Compound	Functional	Remark	Result
I-42d AgAlS2(110) on R-3c InF3(10-14)	r2SCAN+rVV10	-	interfacial work of separation 1.66 J/m²; d_min (film–substrate) 1.70 angstrom; interface dipole potential -0.14 eV
Fm-3m CeO2(110) on Fm-3m KH(110)	r2SCAN+rVV10	-	interfacial work of separation 1.15 J/m²; d_min (film–substrate) 2.31 angstrom; interface dipole potential 0.42 eV
La(111) coating on NiSi(210)	r2SCAN+rVV10	this method failed its lab check	interfacial work of separation 3.26 J/m²; adhesion energy Wad (capped at twice the metal's surface energy) 1.70 J/m²; equilibrium contact angle 0 degrees
Al3Sc(111) on Ti-ended Ti3AlC2(0001) (312 MAX structure)	r2SCAN+rVV10	-	interfacial work of separation 3.60 J/m²; adhesion energy Wad (capped at twice the metal's surface energy) 3.00 J/m²; equilibrium contact angle 0 degrees; interfacial distance 2.47 angstrom